Task: estimate the r2SCAN meta-GGA result for a (010) slab of clinosafflorite (cobalt diarsenide) (terminated by As over Co).
Answer: change in distance of the outermost As atoms from the slab midplane on relaxation 0.01 Å